First-principles data

Crystal & System & Theory & Remark & Shortest Ta–O bond length [Å] & Maximum Ta–O bond length [Å] & d(Ta–N_ads) [Å] \\
\hline
am-Ta2O5 with a surface OH concentration of 4.7 per nm² & surface Ta atom (bonded to 5 O, and to N of the adsorbate; 3.8 Å below the adsorbate-free surface's top heavy atom) beside intact adsorbed aniline, surface concentration Γ = 0.79 nm⁻² & r2SCAN+rVV10 & one small patch, and a learned potential made the glass; the surface is metastable, as it has a lower form & 1.87 & 2.00 & 2.44 \\